{"compound": "AuSiBi", "space_group": "P2₁3, cubic", "method": "r2SCAN meta-GGA", "density ρ [g/cm^3]": 10.68, "energy relative to competing phases [meV/atom]": 144, "cohesive energy [eV/atom]": 3.32, "electronic DOS g(EF) [per eV per atom]": 0.299}
{"compound": "HgCl₄", "space_group": "I4/m, tetragonal", "method": "r²SCAN+rVV10", "density ρ [g/cm^3]": 4.42, "energy relative to competing phases [meV/atom]": 291, "cohesive energy [eV/atom]": 1.50}
{"compound": "Ta₃Sb₅O₁₆", "space_group": "P1, triclinic", "method": "r2SCAN meta-GGA", "density ρ [g/cm^3]": 7.16, "energy relative to competing phases [meV/atom]": 3, "cohesive energy [eV/atom]": 5.61}
{"compound": "PbPtF₈", "space_group": "C2, monoclinic", "method": "r²SCAN+rVV10", "density ρ [g/cm^3]": 7.26, "energy relative to competing phases [meV/atom]": 28, "cohesive energy [eV/atom]": 3.39}
{"compound": "BaLaCuS3", "space_group": "Cmcm", "method": "r2SCAN meta-GGA", "density ρ [g/cm^3]": 4.78, "energy relative to competing phases [meV/atom]": 9, "cohesive energy [eV/atom]": 5.11}
{"compound": "LiCaFeSb₂", "space_group": "P2₁/c, monoclinic", "method": "r2SCAN meta-GGA", "density ρ [g/cm^3]": 4.54, "energy relative to competing phases [meV/atom]": 111, "cohesive energy [eV/atom]": 3.24}
{"compound": "Zr₃Bi₂Sb", "space_group": "Cmcm, orthorhombic", "method": "r²SCAN+rVV10", "density ρ [g/cm^3]": 9.20, "energy relative to competing phases [meV/atom]": -9, "cohesive energy [eV/atom]": 4.94, "electronic DOS g(EF) [per eV per atom]": 0.56}
{"compound": "ZrNbO2Cl4", "space_group": "P-1", "method": "r²SCAN+D4", "density ρ [g/cm^3]": 3.48, "energy relative to competing phases [meV/atom]": 58}